First-principles data

AuBi2 in Fm-3m, (111) surface, 8.2 Å film; PBE; work function φ 3.99 eV